Computed values

At the LAK on r2SCAN geometries level, an In atom (neighbours O at 2.07, 2.13, 2.14 and 2.26 Å; nearest metal Ga at 2.93 Å; 1.91 Å from the defect) at an O vacancy (charge +1; the missing O was bonded to 2 In and 1 Ga; nearest metals Ga at 1.7 Å, In at 1.9 Å, In at 2.7 Å, Ga at 3.1 Å and Ga at 3.3 Å) in a-InGaO (In:Ga = 1:1) (remark: a learned potential made the glass; this form is never the stable one in HSE06) shows a s-orbital spin population in the atom's PAW sphere of 0.054 electrons, a p-orbital spin population in the atom's PAW sphere of 0.057 electrons and a d spin density integrated over the atom's PAW sphere of 0.011 electrons.

According to rev-vdW-DF2, the band of the symmetric Mo-O stretch of O bonded to Mo and Ru (one mode per cell) at the reacting site after the step MoO2Cl2 → MoO2Cl* + Cl* on clean Ru(0001) (A_cell = 1.0 nm²) (remark: such values missed their lab check in r2SCAN+rVV10; the product may have lower forms) has an ω_harm of 763 cm⁻¹.